Simulation summary

Within HSE06 hybrid DFT, a slab cut parallel to the (101) plane of Y3Rh2Sn (about 10 Å thick (on the ordered crystal's own axes)) is found to have a theoretical energy gap of 0.0 eV.
Within GGA-PBEsol, Ca4Pd4AsP3 in Fmm2 is found to have a theoretical energy gap of 0.0 eV.
Within r2SCAN meta-GGA, a (110)-oriented Cu2HgSiSe2Te2 surface in Fmm2 (14.8 Å film) is found to have a theoretical energy gap of 0.0 eV.
LaSc3I4Br4 in Cm was studied in rVV10, where its theoretical energy gap equals 0.0 eV.
a (010)-oriented RhAsTe surface in Pca2_1 (12.3 Å film) was studied in GW (G0W0 from r2SCAN), where its theoretical energy gap equals 0.9 eV.
a (100)-oriented double perovskite Sr2CuWO6 surface (8.0 Å film) was studied in DFT-LDA, where its theoretical energy gap equals 0.0 eV.
Within rev-vdW-DF2, the (010) surface of Ti4Mo in P21/m (6.5 Å film) is found to have a theoretical energy gap of 0.0 eV.
Hf3ZrPt4Ga2Bi2 in C2 was studied in HSE06 hybrid DFT, where its theoretical energy gap equals 1.2 eV.
The (010) surface of SrW2O6 in C2/m (8.8 Å film) was studied in r2SCAN meta-GGA, where its theoretical energy gap equals 2.0 eV.
a (010)-oriented Sc3AsTe surface in P2_1/m (7.9 Å film) was studied in r2SCAN meta-GGA, where its theoretical energy gap equals 0.0 eV.
Within HSE06 hybrid DFT, Mo4CoGaSe5S3 in Cm (remark: doubtful: the cells may differ in a second way, such as a distortion that only some of them made, so their differences needn't come from the stated change) is found to have a theoretical energy gap of 1.4 eV.
a (100)-oriented MgSeO4 surface in I-4 (5.4 Å film) was studied in HSE06 hybrid DFT, where its theoretical energy gap equals 5.7 eV.